Computed values

TM run on tetragonal Zn2Ca2Sr (#139), (100)-oriented surface, 9.8 Å film (remark: doubtful: it includes the strain energy of another functional's geometry) finished: γ_surf = 0.60 J/m2
HSE run on tetragonal NbZr3HfN5 (#107), (110)-oriented surface, 9.0 Å film (remark: doubtful: it includes the strain energy of another functional's geometry) finished: γ_surf = 1.43 J/m2
r2SCAN+SOC run on MnP-type RhSb, (001)-oriented surface, 15.8 Å film (remark: doubtful: it includes the strain energy of another functional's geometry) finished: γ_surf = 0.99 J/m2
AM05 run on Cs4RhO4 (C2/m), (010) surface, 6.6 Å film (remark: doubtful: it includes the strain energy of another functional's geometry) finished: γ_surf = 0.36 J/m2
SevenNet-l3i5 (machine-learned potential) run on Ti5AlPb2 (I4/mcm), (101) surface, 11.6 Å film finished: γ_surf = 1.09 J/m2
HSE12 run on tetragonal RhMo4V5 (#123), (110)-oriented surface, 8.6 Å film (remark: doubtful: it includes the strain energy of another functional's geometry) finished: γ_surf = 2.99 J/m2
PBEsol+SOC run on TiTa2Te4 (C2/m), (110) surface, 3.5 Å film finished: γ_surf = 0.88 J/m2
PET-MAD-S 1.6 (machine-learned potential) run on Cu8Se (I4/mmm), (100) surface, 7.8 Å film finished: γ_surf = 1.12 J/m2